compound	space group	method	density of states within about 0.2 eV of the Fermi level [states/eV per atom]
Ti<sub>2</sub>TaWC<sub>4</sub>	P2/m, no. 10	optB88-vdW	0.359